HSE06 predicts that Au₂ZnAl₂(010) (Pmmn) (t_film = 8.7 Å) has an electron work function of 4.46 eV.
HSEsol gives Zr₂O(010) (Pnnm) (t_film = 8.5 Å) an electron work function of 3.80 eV.
PBEsol gives B₃N₂P(100) (I4̄m2) (t_film = 4.2 Å) (remark: doubtful) an electron work function of 5.20 eV.
HSEsol predicts that MgSc₄Ag₅(101) (P4/mmm) (t_film = 9.8 Å) has an electron work function of 3.62 eV.
PBEsol gives the (101) surface of YB₄ (yttrium tetraboride) (P4/mbm) (t_film = 6.9 Å) an electron work function of 4.23 eV. Experiment gives YB4 (phase not stated) a work function of 3.2 eV (1530 to 1890 K, Richardson value, powder cathode on Ta after conditioning, thermionic emission).
HSEsol predicts that Zr₄NbPd₃(110) (P4/mmm) (t_film = 4.8 Å) has an electron work function of 3.91 eV.
r²SCAN predicts that TiRuCoAl(110) (F4̄3m) (t_film = 4.2 Å) has an electron work function of 4.59 eV.
PBEsol predicts that alpha-zirconium monosilicide(110) (t_film = 5.0 Å) has an electron work function of 4.21 eV.
HSE06 predicts that the (11-20) surface of TaVCrC2 (R3m) (5.9 Å film) (remark: doubtful) has an electron work function of 3.85 eV.
PBEsol gives a slab cut parallel to the (001) plane of PtCu₄ (thickness ≈ 7 Å) an electron work function of 4.91 eV.
LDA gives a slab cut parallel to the (101) plane of CuGa₂Te₄ (slab thickness of about 10 Å, surface indexed in the ordered cell) an electron work function of 5.25 eV.
HSE06 predicts that AgAl(001) (P2₁/m) (t_film = 19.9 Å) (remark: doubtful) has an electron work function of 4.44 eV.
LDA gives Zr₄Zn₂S(100) (C2/m) (t_film = 4.4 Å) an electron work function of 3.81 eV.
HSE06 predicts that Mg₄ScSe₅(100) (I4/mmm) (t_film = 5.8 Å) has an electron work function of 3.28 eV.
r²SCAN predicts that Np₂Pt₂In(100) (P4/mbm) (t_film = 3.8 Å) has an electron work function of 3.39 eV.
HSE06+D3(BJ) gives a nanosheet of ZrCl (zirconium monochloride) (P3̄m1) (2L) an electron work function of 4.43 eV.
PBEsol predicts that La₃Pt₂Ge₄(010) (C2/m) (t_film = 8.7 Å) has an electron work function of 3.76 eV.
r²SCAN predicts that the (10-10) surface of AgGa3Al (P63mc) (7.7 Å film) has an electron work function of 4.12 eV.
r²SCAN+rVV10 gives the (100) surface of La2NiAl4Ge2 (I4/mmm) (4.2 Å film) an electron work function of 3.71 eV.
LDA gives a nanosheet of MnSeTe (P3m1) (3L) (remark: doubtful) an electron work function of 4.72 eV.
PBEsol gives Sc₃Zn₄Si₂(101̄0) (P6̄2m) (t_film = 5.6 Å) an electron work function of 3.49 eV.
PBEsol gives a niobium substitutional on zirconium (Nb_Zr) (next to 6 S) in a sheet of ordered Hf₀.₆Zr₀.₄S₁.₆Te₀.₄ (on 1 of 4 sublattice sites) an electron work function of 5.14 eV.
LDA gives CoGa₂Al₆(101̄0) (P6̄2m) (t_film = 17.8 Å) an electron work function of 4.45 eV.
r²SCAN predicts that ordered MoSi₀.₅Ge₁.₅(010) (Cm) (t_film = 9.8 Å) has an electron work function of 4.70 eV.